Simulation summary

DD-RSH-CAM gives interstitial Au in ferroelectric LiNbO3 (R3c) (remark: the guest may have taken a host atom's site; this charge state isn't settled) a d_min(Au–O), q = +5 of 1.95 angstrom, a d_min(Au–O), q = +3 of 1.99 angstrom and a d_min(Au–O), q = +1 of 2.18 angstrom.
r²SCAN predicts that an Au interstitial in tetragonal perovskite lead titanium oxide has a d_min(Au–O), q = +3 of 1.98 angstrom and a d_min(Au–O), q = +1 of 2.06 angstrom.
HSE gives interstitial Au in cubic SrTiO3 (Pm-3m) (remark: this charge state isn't settled) a d_min(Au–O), q = +3 of 1.97 angstrom and a d_min(Au–O), q = +1 of 2.01 angstrom.